Calculated properties

LaAcC4 [C2/m] / PBEsol, quasi-harmonic to first order / average αL (PBEsol, 300–1000 K) 10.7 ppm/°C / average linear thermal expansion coefficient at 300 K (PBEsol) 9.8 ppm/°C / PBEsol Grüneisen parameter γ at 300 K 1.42
Nb3B3C [Cmcm] / PBEsol, quasi-harmonic to first order / average αL (PBEsol, 300–1000 K) 6.5 ppm/°C / average linear thermal expansion coefficient at 300 K (PBEsol) 5.1 ppm/°C / PBEsol Grüneisen parameter γ at 300 K 1.57 / PBEsol temperature derivative of pressure at constant volume at 300 K 4.38 MPa/K
skutterudite SrRu4Sb12 / PBEsol, quasi-harmonic to first order / average αL (PBEsol, 300–1000 K) 9.3 ppm/°C / average linear thermal expansion coefficient at 300 K (PBEsol) 8.8 ppm/°C / PBEsol Grüneisen parameter γ at 300 K 1.57 / PBEsol temperature derivative of pressure at constant volume at 300 K 2.67 MPa/K
Nb5GaSb2 [I4/mcm] / PBEsol, quasi-harmonic to first order / average αL (PBEsol, 300–1000 K) 8.4 ppm/°C / average linear thermal expansion coefficient at 300 K (PBEsol) 8.0 ppm/°C / PBEsol Grüneisen parameter γ at 300 K 1.90 / PBEsol temperature derivative of pressure at constant volume at 300 K 4.20 MPa/K